DFT results

Hf₆Ge₁₁ (P1, #1), (0 3 1) slab / r2SCAN / surface energy: 1.4 J m⁻²
Li₄C₃N₂ (P4/mmm, #123), (2 0 1) slab / r2SCAN (remark: perhaps lowered by a distortion) / surface energy: 0.3 J m⁻²
Al₃CoO₆ (R3, #146), (0001) slab, no spin / r2SCAN+U (remark: may be polar) / surface energy: 2.2 J m⁻²
Al₃LaTe₆ (P4/ncc, #130), (1 0 1) slab / r2SCAN+rVV10 / surface energy: 0.4 J m⁻²
HfZr2Ge (P42/n), (201) surface / r2SCAN / surface energy: 1.9 J m⁻²
Cu₂Li₄SbAsS₈ (P4̄, #81), (0 0 1) slab / r2SCAN / surface energy: 0.5 J m⁻²
Ga4Sb3As (P3m1), (10-10) surface / r2SCAN+rVV10 / surface energy: 0.6 J m⁻²
CrB-type manganese monoboride, (1 0 1) slab / PBEsol / surface energy: 3.0 J m⁻²
ThGeS₄ (I4₁/a, #88), (2 1 3) slab / r2SCAN+rVV10 (remark: perhaps lowered by a distortion) / surface energy: 0.7 J m⁻²
Re₃VC₂ (P6₃/mmc, #194), (101̄2) slab / PBEsol / surface energy: 3.5 J m⁻²
Au₄Pd₄NiTa (Cmmm, #65), (0 1 0) slab, no spin / r2SCAN / surface energy: 0.9 J m⁻²
Nb₄Sc₄Ba₇CsO₂₄ (P4̄3m, #215), (2 1 1) slab / r2SCAN / surface energy: 1.3 J m⁻²